DFT results

Crystal, Space group, Method, Remark, Result
SiGe8C, "R3m, #160", PBEsol, without LO-TO splitting, highest phonon wavenumber at q = 0 (without LO–TO splitting) 626 cm⁻¹
Nb3Te, "Pm-3n, #223", r2SCAN+SOC, -, cell volume per atom 18.3 Å³/atom
PbTi4O9, C2, PBEsol, -, hole eff. mass (directional harmonic avg.) 3.045 m0; G_VRH 18.32 GPa; Young's modulus (Voigt–Reuss–Hill average) 50.96 GPa; Poisson's ratio from the Hill-averaged bulk and shear moduli 0.390; longitudinal wave velocity of the polycrystalline aggregate 4.618 km s⁻¹
MoTa2V3C3, "P3m1, #156", r2SCAN, -, calculated band-gap energy 0.00 eV